First-principles data

## Mg2Au2Sn (P4/mbm)
r²SCAN results
Fermi-level DOS projected onto Au 5d orbitals (per eV per Au atom): 0.041
Fermi-level DOS projected onto Sn 5s orbitals (per eV per Sn atom): 0.059
Fermi-level DOS projected onto Sn 5p orbitals (per eV per Sn atom): 0.45

## FeRh8 (I4/mmm)
r²SCAN results
Fermi-level DOS projected onto Fe 3d orbitals (per eV per Fe atom): 0.53
Fermi-level DOS projected onto Rh 4d orbitals (per eV per Rh atom): 1.25

## LaYMg2 (Fm-3m)
r²SCAN results
Fermi-level DOS projected onto La 5d orbitals (per eV per La atom): 1.77
Fermi-level DOS projected onto La 4f orbitals (per eV per La atom): 0.17
Fermi-level DOS projected onto Y 4d orbitals (per eV per Y atom): 1.59

## Y2RhIrSi2 (Pmc2_1)
r²SCAN results
Fermi-level DOS projected onto Y 4d orbitals (per eV per Y atom): 0.40
Fermi-level DOS projected onto Rh 4d orbitals (per eV per Rh atom): 0.33
Fermi-level DOS projected onto Ir 5d orbitals (per eV per Ir atom): 0.30
Fermi-level DOS projected onto Si 3p orbitals (per eV per Si atom): 0.25